* antiparallel bilayer of InSe in AbbA CbbC stacking, stacking sequence read from the bottom up, capital letters denote anions: r2SCAN+rVV10 (remark: not checked against measurements) energy relative to AbbA BaaB stacking 0.60 meV per unit cell
* gaseous RhOF2, name: difluorooxorhodium: PBE0-D3(BJ)//ωB97X-D3(BJ) (remark: not checked against measurements; the double hybrid and the other functionals disagree) anion vertical detachment energy 3.87 eV
* baddeleyite-type HfO₂, Ir(Hf), total magnetic moment 0 μB for q = -5 and 1 μB for q = -6, metastable configuration at q = -5: HISS (remark: the same atoms are lower as another defect; an unsure charge correction; such values missed their lab check) optical ionization energy (vertical) for electron detrapping from charge -6 1.74 eV
* one Hf atom on free-standing pristine monolayer 1T-SnS2, where it lands, in a periodic sheet of 48 atoms: HSE06+rVV10 on r2SCAN+rVV10 geometries (remark: the spin state depends on the k-mesh) E_HOMO vs. vacuum level on the side with the atom -5.01 eV, lowest unoccupied molecular orbital (LUMO) energy with respect to the vacuum on the atom's side of the sheet -4.72 eV
* quartz (SiO₂) (space group P3₂21, No. 154), Bi(Si), charge +1, atom: Si with 4 O at 1.60 to 1.67 Å, 3.3 Å from the defect: PBEsol ΔSCF on r2SCAN geometries (remark: such values missed their lab check; the frozen core may make Si's shifts 10 to 20% too large) Si 2p core-electron binding energy shift (ΔCEBE) relative to the pristine lattice 0.83 eV
* bare TiN(100) slab, bis(cyclopentadienyl)ruthenium adsorbed on a full inhibitor layer of 3-hexyne (bound by hexyne → C6H9* + ½ H2; 2.8 per nm²), less one molecule per cell,, lateral cell area: 1.78 nm²: transition-state theory on r2SCAN+rVV10 (remark: not checked against measurements; with estimated vibrations) activation energy of non-dissociative desorption at 250 °C (Arrhenius) 0.82 eV, log₁₀ of the Arrhenius prefactor for desorption of the intact molecule, in s⁻¹, at 250 °C 16.3, 150 °C rate constant for desorption as the intact molecule, as log10(k/s⁻¹) 6.5, 250 °C rate constant for desorption as the intact molecule, as log10(k/s⁻¹) 8.4, 350 °C rate constant for desorption as the intact molecule, as log10(k/s⁻¹) 9.6
* amorphous In-Ga-Zn oxide (In:Ga:Zn = 1:1:2), In atom (bonded to 6 O; 3.74 Å from the defect) at an O vacancy holding two H (charge 0; as two H on metals; the missing O was bonded to 1 In and 3 Zn; nearest metals Zn at 1.8 Å, In at 2.1 Å, Zn at 2.1 Å, Zn at 2.6 Å and Zn at 3.5 Å): r2SCAN meta-GGA (remark: such values missed their lab check, which had only other elements; a learned potential made the glass) quadrupole coupling constant C_Q of ¹¹⁵In -336 MHz, electric-field-gradient (EFG) asymmetry η 0.80
* gas-phase dissociative electron attachment e⁻ + GeMe3(StBu) → GeMe3⁻ + StBu: r2SCAN-D4//ωB97X-D3(BJ) (remark: not checked against measurements) 0 K thermochemical threshold energy 2.11 eV
* amorphous InGaZnO4 of low density (5.53 g/cm³), In atom (neighbours O at 2.05, 2.09, 2.11, 2.15 and 2.49 Å; nearest metal Ga at 3.04 Å; 3.69 Å from the defect) at an O vacancy holding one H (charge 0; as H on metal; the missing O was bonded to 2 In and 1 Zn; nearest metals Zn at 1.9 Å, In at 2.2 Å, In at 2.2 Å, In at 3.2 Å and Zn at 3.2 Å): r2SCAN meta-GGA (remark: a learned potential made the glass; it may ionize in a larger cell; this form is never the stable one in HSE06) atomic s spin population ρs in the PAW sphere 0.002 electrons, p-projected spin density integrated over the atomic PAW sphere 0.001 electrons, nd↑ − nd↓ in the atom's PAW sphere 0.000 electrons
* anatase TiO2 (space group I41/amd), Ga migration by the interstitial mechanism, path: the lowest for long-range travel, charge +3: DFT (PBEsol) (remark: not checked against measurements) Em 0.77 eV, migration volume (positive if pressure raises the barrier) 0.3 Å3, ∂Em/∂ε_biax in the (001) plane, tensile strain positive 36 meV/%, minimum strain derivative of the migration barrier over orientations, uniaxial stress along [100] (tensile strain positive) -46 meV/%, max. dE_m/dε over orientations (uniaxial stress ∥ [100], tensile ε > 0) 75 meV/%
* dissociative electron ionisation of an isolated BHI molecule into BH⁺, atomic iodine and 2 outgoing electrons: r2SCAN-D4//ωB97X-D3(BJ) (remark: not checked against measurements) 0 K thermochemical threshold energy 12.73 eV
* hydroxylated monoclinic ZrO₂ (1̄11) surface with a bridging OH density of 4.5 nm⁻², reaction RuCpEt(CO)2 → Ru(C5H5)Et(CO)* + CO (RuCpEt(CO)2 = dicarbonyl(cyclopentadienyl)(ethyl)ruthenium), lateral cell area: 1.33 nm²: optB88-vdW//r2SCAN+rVV10 (remark: not checked against measurements) reaction energy from the separated reactants to the adsorbed products -0.16 eV, reaction energy from the separated reactants to the separated products 0.36 eV, reaction energy for desorption of the gaseous product 0.53 eV